First-principles data

Within PBEsol ΔSCF on r2SCAN+rVV10 geometries, a C atom (in C10H8Mg; bonded to H and 2 C, and to Ta of the surface; one of 2 alike) of reacted MgCp2 (split into C10H8Mg (on Ta) and 2 × H (on Ta)) on bare Ta(110) (coverage 0.81 per nm²) (remark: its lab check passed, but had no case like this; other products may be lower) is found to have a C 1s binding energy (referenced to the Fermi level, calibrated to one measured line) of 284.03 eV. A C atom (in C6H10; bonded to 3 H and C; one of 2 alike) of reacted 3-hexyne (turned into C7H13 (with CH3 from the slab, on Si)) on a-SiO$_{2}$ with 2.1 OSiMe3/nm² and 2.1 OH/nm² (surface coverage 0.69 nm⁻²) was studied in HSE06 ΔSCF on r2SCAN+rVV10 geometries (remark: its lab check passed, but had no case like this; one small patch, and a learned potential made the glass; the surface is metastable, as it has a lower form; other products may be lower), where its C 1s BE (vs. E$_{vac}$ of the adsorbate-free surface, one-point calibration to experiment) equals 289.54 eV. A C atom (bonded to 2 F and C, and to O of the surface) of intact adsorbed hexafluorobutadiene on clean m-HfO$_{2}$(001) (surface coverage 0.95 nm⁻²) was studied in PBEsol ΔSCF on r2SCAN+rVV10 geometries (remark: its lab check passed, but had no case like this; the surface is metastable, as it has a lower form; at best metastable, as a reacted form is lower; a bond of the surface opens; less sure, as electrons probably drifted into a level that the hole pulls down), where its C 1s BE (vs. E$_{vac}$ of the adsorbate-free surface, one-point calibration to experiment) equals 296.47 eV. A C atom (in C10H29N5Ta; bonded to 3 H and N; C-N 1.46 Å; one of 7 alike) of reacted Ta(NMe2)5 (split into C8H23N4Ta (on N and Si), H (on N) and C2H6N (on Si)) on pristine (0001) facet of β-phase Si$_{3}$N$_{4}$ (surface coverage 0.67 nm⁻²) was studied in r2SCAN ΔSCF on r2SCAN+rVV10 geometries (remark: its lab check passed, but had no case like this; the surface is metastable, as it has a lower form; other products may be lower), where its C 1s BE (vs. E$_{vac}$ of the adsorbate-free surface, one-point calibration to experiment) equals 291.52 eV.